When WO$_3$ [No. 221] (+2% uniaxial deformation along [001], cell otherwise fixed) is calculated with rev-vdW-DF2, the energy relative to the unstrained cell is 10.13 meV/atom and the uniaxial stress, positive in tension is 11.38 GPa.
When NaMgNdHg [No. 216] (-1% uniaxial strain parallel to [001]) is calculated with SevenNet-l3i5 (machine-learned potential) (remark: not the ground state), the energy relative to the unstrained cell is 0.010 meV/atom and the uniaxial stress, positive in tension is -0.015 GPa.
When La$_2$Se$_2$HI [No. 25] (+2% biaxial strain in (100), no Poisson relaxation) is calculated with PET-OMat-S (machine-learned potential), the energy relative to the unstrained cell is 3.345 meV/atom and the mean in-plane stress, positive in tension is 0.847 GPa.
We ran DFT-PBE on wurtzite CdS [P63mc] (+1.5% biaxial strain in the (0001) plane, other dimensions held) and found that its energy relative to the unstrained cell is 4.348 meV/atom and its mean in-plane stress, positive in tension is 1.722 GPa.
We ran PW91 on NbMnCoAl [No. 216] (biaxial ε$_∥$ = -0.5%, (001) plane) and found that its energy relative to the unstrained cell is 0.854 meV/atom and its mean in-plane stress, positive in tension is -1.965 GPa.
When GaAlAsBi [R3m] (-0.5% biaxial strain in the (11-20) plane) is calculated with PET-OMAD-S (machine-learned potential), the energy relative to the unstrained cell is 0.367 meV/atom and the mean in-plane stress, positive in tension is -0.451 GPa.
We ran MACE-MPA-0 (machine-learned potential) on Li3Ag [Fm-3m] (+2.4% biaxial strain in the (001) plane, other dimensions held) and found that its energy relative to the unstrained cell is 2.543 meV/atom and its mean in-plane stress, positive in tension is 0.960 GPa.
When Hg$_2$SeTe [No. 115] (-4.5% uniaxial strain parallel to [001]) is calculated with Stillinger-Weber (force field), the energy relative to the unstrained cell is 6.432 meV/atom and the uniaxial stress, positive in tension is -1.426 GPa.
When Pb$_3$Ge$_{13}$ [No. 156] ([1$\bar{1}$00]–[0001] shear strain: +2.25%) is calculated with MACE-MPA-0 (machine-learned potential), the energy relative to the unstrained cell is 0.864 meV/atom and the shear stress is 0.462 GPa.
We ran DFT-r2SCAN on beta′-MoO$_3$ (biaxial ε$_∥$ = +1%, (001) plane) (remark: doubtful: the cell may not be fully relaxed) and found that its energy relative to the unstrained cell is 1.439 meV/atom and its mean in-plane stress, positive in tension is 0.811 GPa.
When vacancy-ordered double perovskite Rb$_2$SnBr$_6$ [No. 225] (biaxial ε$_∥$ = -1.5%, (110) plane) is calculated with PET-OMat-S+D3(BJ) (machine-learned potential), the energy relative to the unstrained cell is 1.360 meV/atom and the mean in-plane stress, positive in tension is -0.427 GPa.
We ran DFT-PBEsol on InGaN2 [P3m1] (+2.4% uniaxial strain along [0001]) and found that its energy relative to the unstrained cell is 6.185 meV/atom and its uniaxial stress, positive in tension is 6.370 GPa.